Computed values

formula  space group  system  method  remark  result
Zn₄SeS₃  P4̄3m  Mo substitutional on Zn, atomically ordered alloy  r²SCAN  the spin is unsure  number of unpaired electrons per defect of charge +2 2; number of unpaired electrons per defect of charge +1 3; number of unpaired electrons per defect of charge 0 4; number of unpaired electrons per defect of charge -1 5; local magnetic moment on the Mo atom in charge state +2, within its PAW sphere 1.63 μB; local magnetic moment on the Mo atom in charge state +1, within its PAW sphere 2.34 μB
InAl3P4  P-43m  Mo on In's site, an ordered alloy  r²SCAN  -  net atomic charge of Mo from Bader analysis, defect charge state +1 1.09 e; net atomic charge of Mo from Bader analysis, defect charge state -1 0.79 e
MgO  Fm3̄m  Ti substitutional on Mg, net spin moment: 0 μB for charge +2, 1 μB for charge +1  HSE  such values missed their lab check  structural relaxation energy of the q = +2 state from the atomic positions of the q = +1 state 1.28 eV; Huang–Rhys factor in charge state +2, starting from the geometry of charge state +1 16; effective harmonic phonon energy of the q = +2 potential energy curve in the +2/+1 configuration coordinate diagram 77 meV; structural relaxation energy of the q = +1 state from the atomic positions of the q = +2 state 1.31 eV; Huang–Rhys factor in charge state +1, starting from the geometry of charge state +2 17; effective harmonic phonon energy of the q = +1 potential energy curve in the +2/+1 configuration coordinate diagram 75 meV
diamond-cubic Ge  Fd3̄m  interstitial F atom neighboring Ga at a substitutional site, expt. lattice, Q = 0  r²SCAN  such values missed their lab check; one k-point can split like atoms by about 0.3 eV  initial-state Ge 2p core-level shift ΔEB with respect to the perfect crystal for the atom at 2.5 Å from the defect centre -0.46 eV; initial-state Ge 2p core-level shift ΔEB with respect to the perfect crystal for the atom at 2.7 Å from the defect centre 0.53 eV; initial-state Ge 2p core-level binding-energy shift relative to the perfect crystal, averaged over 2 atoms 2.8 Å from the defect center -0.39 eV; initial-state Ge 2p core-level binding-energy shift relative to the perfect crystal, averaged over 4 atoms 3.8 Å from the defect center -0.01 eV; initial-state Ge 2p core-level shift ΔEB with respect to the perfect crystal for the atom at 4.0 Å from the defect centre 0.07 eV; initial-state Ge 2p core-level binding-energy shift relative to the perfect crystal (single atom 4.3 Å from the defect center, lower value of the 2 inequivalent sites at that distance) -0.16 eV
excess Na atom in non-crystalline Sc₂O₃  -  charge state +1, averaged over cells  DD-PBE0 on r2SCAN geometries  not checked against measurements; a learned potential made the glass; a lower path may be missing  barrier for 10 Å migration out of its deepest site 1.98 eV
zinc blende AlN with Ca on 25% of the cation sites and Sn on 25% of the cation sites  -  stress-free, one quasi-random Al24Ca12Sn12N48 cell  r²SCAN  not checked against measurements  unit-cell parameter a 4.727 Å
Ni₂Al₃  P3̄m1  Au diffusing by the vacancy mechanism, substitutional on the Al site, paired with V_Al  RPBE on r2SCAN geometries  the same calculation in r2SCAN missed its lab check  diffusion activation energy at constant vacancy concentration 0.71 eV
wurtzite ZnO  P6₃mc  interstitial Li atom neighboring a N substitutional on O, charge state 0, Cs symmetry  RPBE at r2SCAN's lattice  -  mean N–Zn distance (defect N to 4 Zn neighbours) 1.940 Å; mean Li–O distance (defect Li to 2 O neighbours) 1.938 Å